First-principles data

Task: estimate the r²SCAN result for tetragonal RbIr2Sb2 [I4/mmm, #139].
Answer: net spin moment 0.00 Bohr magnetons per atom

Q: What does r²SCAN give for orthorhombic PbScF7 [Imma, #74]?
A: The net spin moment is 0.00 Bohr magnetons per atom.

Task: estimate the r2SCAN+rVV10 result for cubic In3TaS4 [I-43m, #217].
Answer: net spin moment 0.00 Bohr magnetons per atom

Q: What does r²SCAN give for YIr3B2 [C2/m]?
A: The net spin moment is 0.00 Bohr magnetons per atom.

Q: What does r2SCAN+rVV10 give for ScAg4 [I4/m]?
A: The net spin moment is 0.00 Bohr magnetons per atom.

Task: estimate the GGA-PBE result for Sr7Cu4S4 [P-3m1].
Answer: net spin moment 0.00 Bohr magnetons per atom

Task: estimate the r2SCAN+D4 result for monoclinic CdSb2O4 [P2_1/m, #11].
Answer: net spin moment 0.00 Bohr magnetons per atom

Q: What does r²SCAN give for tetragonal U2PtC2 [I4/mmm, #139]?
A: The net spin moment is 0.65 Bohr magnetons per atom.

Task: estimate the r²SCAN result for Th4Rh4PbSn [Pmmm].
Answer: net spin moment 0.00 Bohr magnetons per atom

Q: What does r²SCAN give for orthorhombic NdInTe3 [Cmcm, #63] (remark: 4f moments left out)?
A: The net spin moment is 0.00 Bohr magnetons per atom.

Task: estimate the r²SCAN result for FeSi [Pm-3m].
Answer: net spin moment 0.00 Bohr magnetons per atom
When FeSi (phase not stated) is measured, the saturation moment per atom is 0.1 μB (5 K, disordered alloy, per Fe atom, magnetisation measurements).

Task: estimate the r²SCAN result for CaCu5-type LaCu5.
Answer: net spin moment 0.00 Bohr magnetons per atom

Q: What does BEEF-vdW give for L12 LaPd3?
A: The net spin moment is 0.00 Bohr magnetons per atom.

Task: estimate the HSE06+D3 result for PbSiF8 [C2/m].
Answer: net spin moment 0.00 Bohr magnetons per atom

Q: What does r²SCAN give for trigonal Cu2Zn2S3 [P3m1, #156]?
A: The net spin moment is 0.00 Bohr magnetons per atom.

Q: What does optB86b-vdW give for antiperovskite La3InO?
A: The net spin moment is 0.00 Bohr magnetons per atom.

Q: What does r²SCAN give for LaCoNi2 [R-3m]?
A: The net spin moment is 0.44 Bohr magnetons per atom.

Task: estimate the r2SCAN+rVV10 result for elpasolite Cs2NaLaCl6 [Fm-3m, #225].
Answer: net spin moment 0.00 Bohr magnetons per atom

Task: estimate the r²SCAN result for cubic Pt3CuB [Pm-3m, #221].
Answer: net spin moment 0.00 Bohr magnetons per atom

Task: estimate the r²SCAN result for orthorhombic BaCuGe [Pnma, #62].
Answer: net spin moment 0.00 Bohr magnetons per atom

Q: What does r2SCAN+rVV10 give for orthorhombic CsIn3Br4 [Pmmn, #59]?
A: The net spin moment is 0.00 Bohr magnetons per atom.

Task: estimate the r²SCAN result for orthorhombic K2NaInO3 [Cmme, #67].
Answer: net spin moment 0.00 Bohr magnetons per atom

Q: What does r²SCAN give for tetragonal PdBe2 [I4/mmm, #139]?
A: The net spin moment is 0.00 Bohr magnetons per atom.

Task: estimate the r2SCAN+rVV10 result for orthorhombic ScInSeBr2 [Pnma, #62].
Answer: net spin moment 0.00 Bohr magnetons per atom